DFT results

hydroxylated Al2O3(0001) facet (alpha phase, bridge-site OH at 15.3 per nm²), etch step *Al + *OH + HF(g) + H2O(g) → *Al-F + H2O(g) + H2O(g) (HF turning OH into H2O, with H2O as the proton's relay), surface unit cell of 1.37 nm² by ωB97M-V//r2SCAN+rVV10 (remark: not checked against measurements; a better way to the gas may need less; a lower path may exist; a surface atom is also pulled from its site) -> max_(i<j) (Ej − Ei) along the reaction path, including desorption 3.17 eV
Ga at the (10-11)[1-210] symmetric tilt grain boundary of hcp Ru, area per solute atom of 0.66 nm² by PBEsol (remark: only its sign in r2SCAN was checked against measurements) -> Rice-Wang change in work of separation per solute atom, solute at its most stable site on either fracture surface (negative if embrittling) -1.11 eV
complex-formation step [Ru(NO3)(H2O)5]⁺ + NO3⁻ → [Ru(NO3)2(H2O)4] + H2O in aqueous medium, ligand, in any protonation state: nitrate by r2SCAN-D4/SMD//B3LYP-D4 with no outer waters (remark: the same calculation in ωB97M-V/SMD missed its lab check; the method's mean absolute error on like measurements is 10.1 log units) -> common logarithm of the equilibrium binding constant at 25 °C 5.1
ordered Hf0.5Zr0.5O2 in #7, Al_Hf–C_O, polar orthorhombic phase, Hf and Zr in alternate (001) planes, charge +3, at a 3-fold site of O, C1 symmetry, local vibrational mode: the highest of 3 by r²SCAN (remark: its lab check passed, but had no case like this) -> harmonic isotope shift ν(¹³C) − ν(¹²C) for substitution of the defect C atom -32.4 cm-1, ¹⁶O → ¹⁸O isotope shift of the harmonic frequency for an O atom 1.29 Å from the defect C atom -21.3 cm-1
(110)-oriented silicon with hydrogen surface termination outside the reaction site, band of the Ge-H stretch of GeH bonded to Ge and two Si (one mode per cell) at the reacting site after the step PH3(g) → PH2* + H* (at two bonded surface atoms (bare Ge and bare Ge)), 1.3 nm² supercell by PBEsol (remark: not checked against measurements; the product may have lower forms; rough, from few k-points) -> in-plane infrared intensity Ix + Iy per cell 130 km/mol
NH2/NH-terminated β-Si3N4(0001) (6.0 NH2 nm⁻², 6.0 NH nm⁻²), reaction N-SiHCl2* + NH2 → N-SiHCl(NH2)* + Cl (ligand's substitution by a radical; following N-H* + SiHCl3 → N-SiHCl2* + HCl; the grafted Si is bonded to one NH of the surface), surface cell area 1.50 nm² by rev-vdW-DF2//r2SCAN+rVV10 (remark: not checked against measurements) -> reaction energy from separated reactants to separated products 0.11 eV, energy change from separated reactants to products still adsorbed on the surface -1.32 eV, energy required to desorb the gaseous product 1.43 eV
reaction Rh(CH2CHCHCH2)(Cp)* → Rh(Cp)* + CH2CHCHCH2* on Rh(111) precovered with 7.6 CO per nm², 1.57 nm² surface supercell by harmonic transition-state theory on RPBE//rev-vdW-DF2 (remark: an adsorbate's ring lies on the surface, and has nearly left its metal; a lower path may have been missed; DFT didn't follow the whole path; may be too fast, as any rise to the separated fragments isn't counted; the reactant is unbound in this method, so this means little) -> base-10 logarithm of the forward reaction rate constant in s⁻¹ at 200 °C 1.4, base-10 logarithm of the forward reaction rate constant in s⁻¹ at 300 °C 3.4, base-10 logarithm of the forward reaction rate constant in s⁻¹ at 400 °C 4.8
InAlP2 in P-4m2, Fe on Al's site, in the growth that favours it most, with chemical potentials relative to the elements of -0.14 eV for Fe and -0.74 eV for Al by r2SCAN with HSE06 band edges (remark: not checked against measurements) -> formation energy (charge +3, Fermi level at VBM) 2.30 eV, formation energy (charge +2, Fermi level at VBM) 1.72 eV, formation energy (charge 0, Fermi level at VBM) 1.42 eV, formation energy (charge -1, Fermi level at VBM) 2.53 eV, formation energy (charge -2, Fermi level at VBM) 4.70 eV, energy of defect formation with the Fermi level at the gap centre 1.40 eV
amorphous In-Zn oxide (In:Zn = 5:1), O atom (bonded to 4 In; 2.91 Å from the defect) at an O vacancy (charge 0; the missing O was bonded to 3 In; nearest metals In at 2.3 Å, In at 2.3 Å, In at 2.4 Å, In at 2.8 Å and In at 3.2 Å) by r²SCAN (remark: not checked against measurements; a learned potential made the glass; with the core hole its sign may differ) -> O 1s XPS binding energy shift (initial-state approximation) referenced to the mean of all O sites in the defect-free film 0.08 eV, initial-state oxygen 1s core-electron binding energy minus that of the same atom without the defect -0.03 eV
4H-CSi, C_Si–F_i, h configuration on the Si sublattice, M(q = 0) = 1 μ_B, M(q = -1) = 0 μ_B, with the q = -1 state metastable by r²SCAN (remark: one charge is never the lowest (negative U); the pair isn't bound at some charges) -> mass-weighted displacement ΔQ between charge states 0 and -1 2.14 amu^½ Å, largest single-atom relaxation between charge states 0 and -1 0.34 Å
Y-for-Ta substitution in amorphous TaB2, average over sites by r²SCAN (remark: not checked against measurements; a learned potential made the glass; sites were chosen for an easy hop of the host's atom) -> binding energy to a neighboring Ta vacancy (positive = attractive) 0.34 eV, migration energy for exchange with a neighbouring Ta vacancy 1.28 eV, vacancy-hop activation energy relative to Ta self-diffusion (migration barrier difference minus binding energy) -0.96 eV
AlN(0001) with a mixed 3:1 OH:H2O termination covering all outermost Al atoms, etch step *Al + *OH + HBr(g) → *Al-Br + H2O(g) (HBr turning OH into H2O), 1.00 nm² supercell by RPBE//r2SCAN+rVV10 (remark: not checked against measurements; a higher saddle may lie on the way; other bonds change too; the polar slab has an unscreened field; the saddle covers only a later part of the step; the saddle may be that of another motion; the surface is metastable, as it has a lower form) -> barrier height above the first point on the reaction path 0.57 eV, transition-state energy minus the sum of the isolated reactant energies 0.30 eV
wurtzite AlN with 16.7% Zn and 16.7% Hf on the cation sublattice, (0001) epitaxial film, +2% biaxial strain, alloy modeled by one Al32Zn8Hf8N48 SQS, polarization reversal of 48 formula units along the lowest path found without constraints by LDA (remark: not checked against measurements) -> polarisation switching barrier 64.3 meV per formula unit
O at an interstitial site in amorphous In-Ga oxide (In:Ga = 3:1 at. ratio), average over sites by HISS + transition-state theory with r2SCAN prefactors (remark: a learned potential made the glass; not checked against measurements; it may sooner change its charge at some sites; a lower hop is often missed; leaves out hops that are too fast for the theory, which lowers the mean) -> log10 of the lowest-barrier hop rate per second, charge -2, spare oxide ion moving on, at 100 °C -0.5, log10 of the lowest-barrier hop rate per second, charge -2, spare oxide ion moving on, at 250 °C 3.4, log10 of the lowest-barrier hop rate per second, charge -2, spare oxide ion moving on, at 400 °C 5.6
monoclinic O2Zr in #14, Ge_Zr–Ge_Zr, ground-state structure at each charge state q by HSE06 (remark: not checked against measurements) -> relaxation volume for q = +1, EF at the VBM -5.2 Å3, defect relaxation volume in charge state +1 at EF = E_CBM -5.8 Å3
Ag in #225, Cl interstitial migration, at the highest-energy saddle point for 3D diffusion, Cl coordinated by 4 Ag by r²SCAN (remark: rough, from a coarse k-mesh) -> relaxation volume ΔV_rel 34.2 Å3
reaction Rh(CH2CHCH2)(CO)2* → Rh(CH2CCH2)(CO)2* + H* on Si-terminated MnP-type RhSi(011) (axes b < a < c) precovered with 3.8 N(CH3)2 per nm², 1.58 nm² surface supercell by harmonic transition-state theory on r2SCAN+rVV10//rev-vdW-DF2 (remark: the same calculation in rev-vdW-DF2 missed its lab check on clean surfaces' barriers; the barrier may be too low, as DFT didn't follow the whole path; may be too fast, as any rise to the separated fragments isn't counted) -> base-10 logarithm of the forward reaction rate constant in s⁻¹ at 200 °C -5.2, base-10 logarithm of the forward reaction rate constant in s⁻¹ at 300 °C -1.9, base-10 logarithm of the forward reaction rate constant in s⁻¹ at 400 °C 0.5, log10(sr) at 300 °C, with sr the reactive sticking coefficient without blocking by the layer -0.5
indium zinc oxide (amorphous, 1 In per 5 Zn), Zn atom (bonded to 4 O; 3.61 Å from the defect) at interstitial H (charge -1; as a hydroxyl; nearest metals Zn at 2.5 Å, Zn at 2.6 Å, Zn at 2.6 Å, Zn at 2.7 Å and In at 2.7 Å) by r²SCAN (remark: such values missed their lab check; a learned potential made the glass; it may ionize in a larger cell; metals trap two of the electrons, and in HSE06 such forms are almost never as stable as charge +1; includes a lasting rearrangement of the glass) -> nuclear quadrupole coupling constant C_Q of ⁶⁷Zn 16.9 MHz, asymmetry parameter of the nuclear quadrupole interaction 0.44
the reaction TaBr5* → TaBr4* + Br* on Al-terminated Al3Ta(110) precovered with 17.2 H per nm², 1.4 nm² cell by harmonic transition-state theory on optB88-vdW//rev-vdW-DF2 (remark: the same calculation in rev-vdW-DF2 missed its lab check on clean surfaces' barriers; the saddle has no imaginary mode on a rigid slab; the surface itself rearranges; the layer rearranges into a higher form than its reference, and a lower one may exist; the search may have missed a lower arrangement of the layer; may include a further rebuilding of the surface; any barrier to entering the layer is left out; the saddle is mainly another motion than the bond's breaking; may be too fast, as any rise to the separated fragments isn't counted) -> log10(sr) at 300 °C, with sr the reactive sticking coefficient without blocking by the layer 0.0
N_Si close to the Si4O5N2–Si(001) interface, 2.1 Å from interface 1 on the Si side by HSE06 (remark: one site in one model; shallow levels aren't counted; includes a wider rearrangement of the stack) -> equilibrium trap charge state with EF at Ev of Si 1 e, defect charge state with the Fermi level at the Si conduction band edge 0.00 e
bare bixbyite Y2O3(111), ligand transfer O* + CCl4 → O-CCl3* + Cl*, which hands Cl to a top Y atom (originally bonded to 5 O), 1.94 nm² cell by r2SCAN+rVV10 (remark: the ligand ends on another atom) -> Cl-Y separation in the product between the intended bonding partners 4.62 Å, d(C–O) of the new bond in the product 1.29 Å
amorphous phase of In-Ga-Zn-O with 2:1:3 cation stoichiometry, Zn atom (bonded to 5 O at 1.95 to 2.18 Å), pristine, quenched model 5 by r2SCAN with semicore states (remark: such values missed their lab check; a learned potential made the glass) -> nuclear quadrupole coupling constant C_Q of ⁶⁷Zn -26.5 MHz
reaction RuCp2* → Ru(cyclo[CCHCHCHCH])(Cp)* + H* on Al/Ru-terminated RuAl(110) by harmonic transition-state theory on RPBE//rev-vdW-DF2 -> log₁₀ of the surface reaction probability per collision from the gas phase at 300 °C -8.8
conversion of adsorbed Mo(acac)2 and adsorbed O to adsorbed Mo(CH3C(O)CHC(CH2)O)(acac) and adsorbed OH on Mo(111), acac: acetylacetonate by optB88-vdW//rev-vdW-DF2 (remark: this method puts whole depositions too far uphill) -> energy of reaction with all species adsorbed separately 0.34 eV